Simulation summary

tetragonal LuY2Cu (P4/mmm), at the lattice parameters of LaY2Cu by TM => D(E) averaged from about 0.2 eV below to about 0.2 eV above E_F 1.559 states/eV per atom, average v_F 2.263 10⁵ m/s
rhombohedral Sc2Sb2S3Te3 (R-3m) by HSE06+D3(BJ) => calculated E_gap 0.00 eV
tetragonal NiCuIn4 (P4/mmm) by SevenNet-0 (machine-learned potential) => E_form -0.10 eV atom⁻¹
rhombohedral Na2CdSnBr6 (R3) by DFT (r2SCAN) => bulk modulus K 24 GPa
cubic Zr6AuAg (Pm-3) by DFT (r2SCAN) => D(E) averaged from about 0.2 eV below to about 0.2 eV above E_F 1.114 states/eV per atom
monoclinic MoP2 (C2/m) by MS0 => E_form -0.41 eV atom⁻¹
trigonal CdHgZn4Te6 (P3m1) by DFT (LDA) => V/N 30.0 Å^3/atom
orthorhombic CdBe4S2Se3 (Imm2) by PET-MAD-S 1.6 (machine-learned potential) => wavenumber of the lowest-lying optical phonon at the Brillouin zone centre (negative if imaginary) 50.93 cm^-1
InGa2P3 (I-4m2) by DFT-PBEsol => wavenumber of the lowest-lying optical phonon at the Brillouin zone centre (negative if imaginary) 71.44 cm^-1, lattice thermal conductivity at 300 K, averaged over x, y and z 45.16 W m-1 K-1, κ_L perpendicular to c at 300 K 51.09 W m-1 K-1, average κ_L at 300 K (isotopically pure) 47.22 W m-1 K-1
Cs2PtF4Cl2 (I4/mmm), +1% uniaxial strain along [001] by WC => total energy per atom referenced to zero strain 0.136 meV per atom, uniaxial stress (+ tensile, − compressive) 0.195 GPa
Cu2O (Pn-3m), at 2 GPa by vdW-DF3-opt1 => calculated E_gap 0.67 eV; vs experiment: Cu2O (cuprite, Pn-3m) at ambient pressure: band gap 2.17 eV
hexagonal Mg4IrCuSn2 (P-6m2) by MS-PBEl => E_form -0.28 eV atom⁻¹